First-principles data

4H-silicon carbide (P6₃mc), defect pair of a Be dopant on a Si site and an interstitial O atom (Be_Si–Oᵢ), 4H polytype, charge -1, Cs symmetry, local vibrational mode: the 2nd highest of 4, mostly of atoms other than the defect's O and Be / r2SCAN / harmonic wavenumber: 1026 cm⁻¹ / harmonic wavenumber for ¹²C → ¹³C isotopic substitution at a site 1.36 Å from the O atom of the defect: 995 cm⁻¹
α-quartz silicon dioxide, defect pair of an Al dopant on a Si site and a Zr dopant on a Si site (Al_Si–Zr_Si), charge 0, C1 symmetry, local vibrational mode: the only one, mostly of atoms other than the defect's Al, in a phonon gap / r2SCAN (remark: its lab check passed, but had no case like this) / harmonic wavenumber: 1002 cm⁻¹ / ω_harm (¹⁶O→¹⁸O, one O at 1.75 Å from defect Al): 965 cm⁻¹
Ir(111) with 0.25 ML of O in fcc hollows, (2×2), band of the bend of CH bonded to two C and Ru (the 3rd highest in wavenumber of 7 such; one mode per cell) at the reacting site after the step RuCp2 → C10H9Ru* + H* (RuCp2 dissociates at a C-H bond of a ring), cell area 1.0 nm² / r2SCAN+rVV10 (remark: such values missed their lab check in r2SCAN+rVV10; the product may have lower forms) / harmonic wavenumber: 1265 cm⁻¹ / harmonic band position after H → D exchange: 993 cm⁻¹
Ru(0001), with a quarter layer of O in hcp hollows (2×2), band of the bend of CH bonded to two C and Ru (mixed with the C-C stretch of CH bonded to two C and Ru; the highest in wavenumber of 5 such; 3 modes per cell) at the reacting site after the step RuCp2 → C10H9Ru* + H* (RuCp2 dissociates at a C-H bond of a ring), 1.0 nm² cell / PBEsol (remark: such values missed their lab check in r2SCAN+rVV10; the product may have lower forms) / intensity-weighted mean harmonic frequency: 1391 cm⁻¹
β-Si3N4(0001) with 6.0 NH2 and 6.0 NH per nm², band of the less bonded N-H stretch of hydrogen-bonded NH2 bonded to Hf and Si (one mode per cell) at the reacting site before the step N-H* + N-HfCl3* → (N)2HfCl2* + HCl (earlier: HfCl4 binds at N-H and loses Cl as HCl), 1.5 nm² cell / r2SCAN+rVV10 (remark: such values missed their lab check in r2SCAN+rVV10) / harmonic wavenumber: 3473 cm⁻¹ / harmonic band position after H → D exchange: 2543 cm⁻¹
corundum (aluminium oxide), defect pair of a Si dopant on an Al site and a native O interstitial (Si_Al–Oᵢ), charge -1, C1 symmetry, local vibrational mode: the highest of 2 / RPBE at r2SCAN's lattice (remark: its lab check passed, but had no case like this) / harmonic mode frequency ω (80-site supercell, Brillouin zone sampled at one point): 975 cm⁻¹
otherwise H-passivated (110) surface of Si, band of the symmetric C-H stretch of CH3 bonded to Si (one mode per cell) at the reacting site after the step SiH3CH3(g) → SiH2CH3* + H* (at two bonded surface atoms (bare Ge and bare Ge)), cell area 1.3 nm² / r2SCAN+rVV10 (remark: the product may have lower forms) / harmonic wavenumber: 3015 cm⁻¹ / 0→1 transition wavenumber (Morse oscillator estimate): 2887 cm⁻¹ / harmonic band position after H → D exchange: 2164 cm⁻¹
wurtzite gallium(III) nitride, defect pair of a B dopant on a Ga site and a N-site vacancy (B_Ga–V_N), charge +3, Cs symmetry, local vibrational mode: the highest of 9 / PBEsol at r2SCAN's lattice / harmonic wavenumber: 956 cm⁻¹
amorphous HfO2 with 6.7 OH per nm², band of the bend of OH bonded to two Hf (the 2nd highest in wavenumber of 4 such; one mode per cell) at the reacting site after the step O-H* + MoO2Cl2 → O-MoO2Cl* + HCl, 1.2 nm² cell / r2SCAN+rVV10 (remark: such values missed their lab check in r2SCAN+rVV10; one small patch, and a learned potential made the glass; the product may have lower forms) / harmonic wavenumber: 802 cm⁻¹ / harmonic band position after H → D exchange: 604 cm⁻¹